DFT results

Compound & Space group & Functional & Remark & Speed of sound (longitudinal, polycrystalline) [km s⁻¹] & Transverse sound velocity v_t of the polycrystalline aggregate [km s⁻¹] & Θ_D (elastic) [K] & measured \\
\hline
monoclinic Ti10TaNb & C2/m, no. 12 & GGA-PBEsol & doubtful: it relaxed to a cell whose proportions differ from the given one's by over 8% & 5.051 & 1.913 & 252.1 & - \\
orthorhombic TiZrCoSi2 & F222, no. 22 & r²SCAN & - & 6.514 & 3.359 & 450.4 & - \\
monoclinic Ta4V4Ga3Ge & P2/m, no. 10 & GGA-PBEsol & - & 5.505 & 3.095 & 417.4 & - \\
cubic MgScNiCu & F-43m, no. 216 & PET-OMat-S (machine-learned potential) & - & 5.188 & 2.625 & 350.8 & - \\
tetragonal NbW3Rh4Ni8 & I4/mmm, no. 139 & GGA-PBEsol & - & 5.642 & 2.786 & 401.1 & - \\
rock-salt CaO & Fm-3m & HSE & - & 8.115 & 4.887 & 670.7 & longitudinal speed of sound = 8.118 km/s (rock salt, 298 K, Hill average of single-crystal constants, ultrasonic pulse), transverse speed of sound = 4.93 km/s (rock salt, polycrystal), Debye temperature = 674.4 K (rock salt, 298 K, from elastic constants, Hill average, pulse ultrasonics) \\
orthorhombic Mn6Co5Pt & Immm, no. 71 & GGA-PBEsol & - & 6.080 & 3.311 & 484.3 & - \\
Ca6Cu2N4SO & I4/mmm & GGA-PBEsol & - & 6.479 & 3.645 & 479.9 & - \\
monoclinic NbMoW12Al2 & C2/m, no. 12 & GGA-PBEsol & - & 5.122 & 2.625 & 350.2 & - \\
orthorhombic Mg5Zr2Ta2 & Immm, no. 71 & GGA-PBEsol & - & 4.546 & 2.641 & 316.9 & - \\
cubic Mg2Sc6O & Fm-3m, no. 225 & MACE-MPA-0 (machine-learned potential) & - & 6.215 & 3.279 & 394.9 & - \\
CaMgAgGa & F-43m & PET-OMAD-S (machine-learned potential) & - & 3.864 & 1.958 & 238.1 & - \\
tetragonal AlGaTeSe4 & I-4, no. 82 & GGA-PBEsol & - & 3.210 & 2.062 & 230.2 & - \\
VGaO3 & Cmcm & GGA-PBEsol & not the ground state & 7.495 & 3.821 & 591.9 & - \\
orthorhombic Ir4Cu3Pd & C222, no. 21 & HSE & - & 4.901 & 2.477 & 348.7 & - \\
orthorhombic La4CoBiSb & Amm2, no. 38 & r²SCAN & - & 2.998 & 1.409 & 151.3 & - \\
Ga3AlSb3As & Amm2 & MACE-MPA-0 (machine-learned potential) & - & 4.159 & 2.293 & 249.4 & - \\
cubic Li4HfTi3Rh4Pb4 & P-43m, no. 215 & GGA-PBEsol & - & 4.382 & 2.231 & 295.2 & - \\
Al4InP2Sb3 & Imm2 & PET-OMat-S (machine-learned potential) & - & 4.941 & 2.787 & 307.1 & - \\
triclinic ZnCdMnNbO6 & P1, no. 1 & r²SCAN & - & 6.212 & 3.301 & 489.3 & - \\
Sc3Hf2ZrRu3Ir3 & Imm2 & GGA-PBEsol & - & 5.087 & 2.726 & 356.4 & - \\
cubic Na3TeF & Pm-3m, no. 221 & WC & - & 4.104 & 2.474 & 297.5 & - \\
cubic NaCdP & F-43m, no. 216 & GGA-PBEsol & - & 4.567 & 2.612 & 312.6 & - \\
tetragonal Ti6CuRhPt4 & I4/mmm, no. 139 & GGA-PBEsol & - & 5.125 & 2.582 & 352.2 & - \\